Computed values

formula  symmetry  case  functional  density of states within about 0.2 eV of the Fermi level [states/eV per atom]  spin polarisation near the Fermi level [%]  largest spin moment on one atom [μB]
MnCoB2  Pmn21, no. 31  (100) surface, film thickness 4.5 Å  DFT (PBE)  0.548  -42.19  2.557